We ran r2SCAN+U on AgNiF3 (#167) and found that its formation energy is -1.9 eV/atom.
When Ag5GaCl8 (I-4) is calculated with r2SCAN+rVV10, the formation energy is -0.8 eV/atom.
We ran DFT-r2SCAN on Ca6Ir2Au (#71) and found that its formation energy is -0.4 eV/atom.
We ran r2SCAN+U on CuVO3F (#2) and found that its formation energy is -2.0 eV/atom.
We ran DFT-r2SCAN on Cs3Ga2F9 (#194) and found that its formation energy is -3.0 eV/atom.
We ran DFT-r2SCAN on Sc6NbTe2 (P-62m) and found that its formation energy is -0.6 eV/atom.
We ran r2SCAN+rVV10 on Na3Tl3CaCl8 (#166) and found that its formation energy is -1.9 eV/atom.
We ran r2SCAN+rVV10 on beta-UO2(OH)2 and found that its formation energy is -2.3 eV/atom. Experimentally, it has a formation enthalpy of -1533.9 kJ/mol (β, 298.15 K).